Simulation summary

formula & symmetry & system & experiment & theory & remark & result \\
\hline
O4TaY & I-4m2 & neutral O vacancy (next to 1 Ta and 2 Y), 30 atoms/cell & undoped O4TaY (phase not stated): optical gap 5.2 eV (luminescence excitation spectrum) & PBEsol & doubtful: the k-mesh, or the interpolation on it, may be too coarse & calculated widest gap near the Fermi level 2.624 eV \\
HfO8Zr3 & I-42m & N substitutional on O (next to 1 Hf and 1 Zr), 1 of 16 replaced & - & HSE06@PBE & - & calculated widest gap near the Fermi level 3.103 eV; calculated gap between filled and empty levels 1.606 eV; largest spin moment on one atom 0.231 μB \\